First-principles data

Q: What does LAK on r²SCAN geometries give for an O atom (neighbours Ga at 1.81 Å (which has 4 O), Ga at 1.86 Å (3 O), In at 2.25 Å (6 O); 2.69 Å from the defect) at an O vacancy (charge +1; the missing O was bonded to 1 In, 1 Ga and 2 Zn; nearest metals Ga at 1.7 Å, Zn at 2.2 Å, In at 2.4 Å, Zn at 2.9 Å and Ga at 3.2 Å) in amorphous In-Ga-Zn oxide (In:Ga:Zn = 1:1:2) (remark: a learned potential made the glass; this form is never the stable one in HSE06)?
A: The spin-up minus spin-down s-electron count in the atomic PAW sphere is 0.005 electrons and the spin-up minus spin-down p occupancy of the atom's PAW sphere is 0.065 electrons.

Q: What does HSE06 on r²SCAN geometries give for an H atom (neighbours Zn at 1.71 Å (which has 3 O), Zn at 1.72 Å (4 O); nearest O at 2.35 and 2.70 Å) at an O vacancy holding two H (charge +1; as two H on metals; the missing O was bonded to 4 Zn; nearest metals Zn at 1.8 Å, Zn at 1.9 Å, Zn at 2.3 Å, Zn at 2.4 Å and Zn at 3.1 Å) in amorphous In-Zn oxide (In:Zn = 1:5) (remark: a learned potential made the glass; the structure isn't a minimum in HSE06; this form is never the stable one in HSE06)?
A: The spin-up minus spin-down s-electron count in the atomic PAW sphere is 0.164 electrons.